First-principles data

* amorphous multicomponent oxide with In, Ga and Zn cations in a mole ratio of 4:1:1, O atom (bonded to 3 In and 1 Zn; 3.01 Å from the defect) at an O vacancy (charge 0; the missing O was bonded to 3 In; nearest metals In at 1.5 Å, In at 2.3 Å, In at 2.8 Å, In at 3.8 Å and In at 3.9 Å): HSE06 on r2SCAN geometries (remark: such values missed their lab check; a learned potential made the glass; includes a lasting rearrangement of the glass) ¹⁷O quadrupolar coupling constant C_Q 2.24 MHz
* (101)-oriented alpha-cristobalite SiO$_{2}$ with 4.9 Q3 Si-OH surface sites per nm², band of the rock of CH3 bonded to Si (the highest in wavenumber of 3 such; 3 modes per cell) at the reacting site before the step O-SiMe3* + SiH2(NEt2)2 → O-SiH2(NEt2)* + SiMe3(NEt2) (earlier: SiMe3(NMe2) binds at O-H and loses NMe2 as HNMe2), slab model with a cell area of 1.6 nm²: r2SCAN+rVV10 (remark: not checked against measurements) IR intensity per cell with the field normal to the surface 36 km/mol
* aqueous cleavage of the Si-As bond of SiH2(OH)-AsH2 (a cluster model of arsenic-doped silicon) by OH⁻ with N(CH3)4⁺, associative reaction path, 1 M etchant as a preformed complex, 3 added explicit waters: LC-ωPBE-D3(BJ)/SMD//B3LYP-D4 (remark: this method missed its lab check; in ωB97M-V/SMD it lies below a neighboring minimum, so is no barrier from that side) free energy of the second transition state (Si–As bond breaking) relative to the isolated reactants at 25 °C -5.2 kJ mol⁻¹
* unsupported 6-cation-layer slab model of the rutile (P42/mnm) GeO$_{2}$ (101) surface, 2 O per face swapped for 2 F each, both faces, 2×1 cell of area 46 Å²: one-shot HSE06 on r2SCAN+rVV10 orbitals and geometries (remark: this method missed its lab check; the k-mesh can miss a band edge) IE from the bulk valence band edge (two-face mean) 10.02 eV
* bare W(110) slab, C atom (bonded to 3 H and C, and to W of the surface; one of 2 alike) of intact adsorbed acetylacetone (enol), coverage 0.88 × 10¹⁴ cm⁻²: RPBE ΔSCF on r2SCAN+rVV10 geometries (remark: not checked against measurements) core-level C 1s binding-energy shift (relative to C bonded to 3 H and C in gaseous Hacac, a mean over 2 such atoms, after adding the adsorbate-free surface's work function) -1.31 eV
* monoclinic ZrO$_{2}$ [P2$_{1}$/c, No. 14], N incorporated on the O sublattice, O site with Zr coordination number 3 and average bond distance 2.09 Å, supercell moment 0 μB for charge +3, 1 μB for charge +2, metastable atomic arrangement for charge +2: r2SCAN + one-dimensional multiphonon theory with HSE06 coupling (remark: one charge is never the lowest (negative U); the spin is unsure; a lower electronic state was found; one vibration describes it poorly; from an extrapolated curve; near or past the s-wave limit, so it only shows fast capture; such values missed their lab check badly, and real capture can be far faster) direct multiphonon electron capture cross-section at room temperature, charge state +3 4.1e-13 cm²
* AlSb:C (F-43m, N_C = 5.4×10²⁰ cm⁻³, 3.12% of Al sites), periodically repeated neutral impurity, at the pure host's r2SCAN+rVV10 lattice constants, SOC not included: r2SCAN (remark: not checked against measurements) theoretical mean in-gap impurity-band position ⟨E$_{IB}$⟩ − E$_{VBM}$ 0.66 eV, theoretical lower edge of the in-gap impurity band relative to the VBM 0.27 eV, theoretical in-gap impurity band top (VBM = 0) 0.75 eV, degree of filling of the impurity band in the forbidden gap 53 %, C-projected weight of the in-gap impurity band 16 %, weight on the first coordination shell of C of the impurity band (IB) within the bandgap 46 %
* the aqueous cleavage of the Al-P bond of AlCl2(H2O)-PH2 (a cluster model of AlP) by HF, 3 further explicit waters, etchant at 1 mol/L, a path on which the metal first binds the new group: LC-ωPBE-D3(BJ)/SMD//B3LYP-D4 (remark: this method missed its lab check; the metal has fewer neighbors than in many solids, so may react far more easily than its film; the metal may hold too few waters; ωB97M-V's barriers on metals are below measured ones) maximum Gibbs energy rise from the reactants or any minimum to a later transition state at 25 °C 57.7 kJ mol⁻¹, log₁₀(k$_{TST}$/s⁻¹) per bond (25 °C, [etchant] = 1 M) 2.7
* elementary step CH$_{3}$CHCHC* → CH$_{2}$CHCHC* + H* on the Al/Cu-terminated η2-CuAl(001) surface, with cell axes ordered b < c < a: rev-vdW-DF2 (remark: this method missed its lab check) energy barrier for the surface reaction from the adsorbed initial state 1.04 eV
* polar Pca2₁ phase of HfO$_{2}$ with 6.25 cat.% La and compensating vacancies on 1.56% of O sites, +3% biaxially strained (001) film, disorder represented by a single Hf$_{30}$La$_{2}$O$_{63}$ SQS, concerted polarization flip via Pbcm as the oxygens pass between cations from one side of their plane to the other: PBEsol (remark: not checked against measurements) polarization switching barrier 166.8 meV per formula unit, relative energy of the reversed state (initial state = 0, dopants not redistributed) 7.8 meV per formula unit, spontaneous polarization P$_{s}$ (half the switched charge along c) 73.7 μC/cm²
* bare Pd(111), N atom (in NH2; bonded to 2 H, and to 2 Pd of the surface; one of 2 alike) of the adsorbed product of the step N2H4 → NH2* + NH2* (N2H4 dissociates at its N-N bond), coverage 0.95 per nm²: r2SCAN+rVV10 (remark: the product may have lower forms) N–H bond length 1.02 Å, N–Pd bond length to the surface 2.05 Å, height relative to the topmost heavy atom of the surface before adsorption 1.6 Å
* non-polar Pbcn phase of Hf$_{0.5}$Zr$_{0.5}$O$_{2}$ with 12.5% of the cations replaced by Al and 6.25% by Mo, no applied stress, one SQS realization with cell contents Hf$_{13}$Zr$_{13}$Al$_{4}$Mo$_{2}$O$_{64}$: HSE06 on r2SCAN+rVV10 geometries (remark: not checked against measurements) offset of the highest occupied level from that of the polar Pca2_1 phase, aligned at the anions -0.10 eV, conduction-band offset relative to the polar Pca21 phase (anion-aligned) 0.01 eV
* (Li, B)-codoped w-ZnO with Li on 4.17% and B on 4.17% of cation sites, zero stress, single Zn$_{44}$Li$_{2}$B$_{2}$O$_{48}$ SQS, homogeneous polarization switching via the nonpolar h-BN-like phase: LDA (remark: not checked against measurements) polarization switching barrier 139.3 meV per formula unit, relative energy of the reversed state (initial state = 0, dopants not redistributed) -2.3 meV per formula unit, spontaneous polarization P$_{s}$ (half the switched charge along c) 90.7 μC/cm²
* HfSiO4 [I41/amd], La on Hf's site next to P on Si's site, charge -2, C1 symmetry: HSE06 at r2SCAN's lattice average distance between the defect P atom and 3 neighboring O atoms 1.563 Å
* beta-Si$_{3}$N$_{4}$, complex of a missing Si atom and the H interstitial, spin magnetic moments of 0 and 1 μB in charge states -1 and -2, respectively, metastable in charge state -2: HISS (remark: one charge is never the lowest (negative U)) generalized coordinate change ΔQ, charge states -1/-2 4.13 amu^½ Å, maximum ionic displacement between the -1 and -2 charge states 0.92 Å
* a shorted capacitor of monoclinic (P21/c) HfO2 (001) between Ta-ended TaN(111) electrodes, 8 cation planes thick, clamped to the polar phase's lattice, twofold axis a along the polar phase's long axis, rock-salt TaN strained to fit the film, abrupt single-domain model: RPBE on r2SCAN+rVV10 geometries (remark: not checked against measurements; an electrode reconstructed in the reference capacitor) energy measured from that of the same MIM capacitor with a polar film -10 meV per formula unit, two-interface and field contribution to the energy versus the polar capacitor 0.65 J/m2
* the aqueous cleavage of the Hf-O bond of Hf(OSiH3)2(OH)-OSiH3 (a cluster model of a silicate of Hf) by HCl, 3 further explicit waters, etchant at 1 mol/L, its parts already together, a path on which the metal first binds the new group: ωB97M-V/SMD//B3LYP-D4 (remark: this method missed its lab check; includes the metal's uptake of water; the metal may hold too few waters; forms with a further bridge, which can be much lower, were left out) free energy of the pre-reaction complex with respect to the isolated reactants at 25 °C -85.7 kJ mol⁻¹, G(TS1) − G(separated reactants) for Hf–Cl formation at 25 °C -43.6 kJ mol⁻¹, free energy of intermediate 1 (bond not yet cleaved, new ligand other than water bound to the metal) at 25 °C with respect to the separated reactants -85.0 kJ mol⁻¹, Gibbs free energy of TS2 (2 H transfers) relative to the separated reactants at 25 °C -42.6 kJ mol⁻¹, ΔG of the second intermediate vs. separated reactants (bond intact, new ligand other than H2O on the metal, 25 °C) -48.8 kJ mol⁻¹, TS3 free energy vs. free reactants (Hf-O bond rupture, 25 °C) -23.3 kJ mol⁻¹
* F on N's site near the interface of Al2O3 on GaN(0001), 0.4 Å into the GaN from interface 1, the Ga face, (0001), of GaN against Al2O3: HISS (remark: one site in one model; a metastable level in HSE06; the same calculation in HSE06 missed its lab check) (+2/+1) charge transition level above the VBM of GaN 3.09 eV
* adsorbate-free Au(111) surface, ordered monolayer of the sulfonic acid C4H10O3S (R-SO3H → RSO3* + ½ H2, R = butyl), packing density 3.92 molecules/nm², 2 per supercell: rev-vdW-DF2 (remark: this kind of calculation missed its lab check; such tilts were far too large; without the herringbone reconstruction) average angle between the molecular tails and the surface normal 44.5 degrees
* one F atom on an unsupported h-BN monolayer with a 21.8° misorientation tilt boundary of five- and seven-membered rings bearing N–N bonds, inequivalent top and bottom sides of the relaxed defect, top assigned to one of them by convention: rev-vdW-DF2 on r2SCAN+rVV10 geometries (remark: r2SCAN+rVV10 missed the one such barrier measured; bonds of the sheet break open; the atom probably desorbs more easily than it passes; partly strain, at r2SCAN+rVV10's lattice constant) above-to-below crossing barrier from the landing site 4.08 eV, barrier to pass through the sheet from where it lands, from below 4.31 eV
* amorphous indium-gallium oxide (1:5 In:Ga), Ga atom (neighbours O at 1.86, 1.86 and 1.87 Å; H at 1.55 Å; nearest metal Ga at 3.23 Å; 1.55 Å from the defect) at an O vacancy holding one H (charge +1; as H on metal; the missing O was bonded to 1 In and 2 Ga; nearest metals Ga at 1.7 Å, In at 2.2 Å, Ga at 2.8 Å, Ga at 3.0 Å and Ga at 3.3 Å): r2SCAN (remark: such values missed their lab check; a learned potential made the glass; includes a lasting rearrangement of the glass; the sign means little, as η is near 1) NQCC C_Q for Ga-71 -28.1 MHz, quadrupole asymmetry parameter η 0.94
* homogeneous gas-phase protolytic reaction between BCl$_{2}$OCH$_{3}$ and CH$_{3}$OH producing BCl(OCH$_{3}$)$_{2}$ and HCl: r2SCAN-D4//ωB97X-D3(BJ) ΔH of reaction at 298 K -53.8 kJ mol⁻¹
* NbAl3 [I4/mmm], D022 structure, in compression along [100], other stresses relaxed: PBEsol (remark: not checked against measurements; in r2SCAN an instability sets in before the peak) ideal strength in compression (first peak of true stress vs. strain) 22.0 GPa, compressive ε$_{eng}$ at σ$_{peak}$ 12 %
* α-In$_{2}$Se$_{3}$-type GaInTe$_{3}$ monolayer ordered Te-Ga-Te-In-Te upward, optimized from a polar initial structure, lower metal tetrahedrally and upper metal octahedrally coordinated: PBEsol (remark: not checked against measurements) energy of the valence band top measured from the vacuum level above -5.302 eV, conduction band edge E$_{c}$ relative to the vacuum level on the upper side -5.116 eV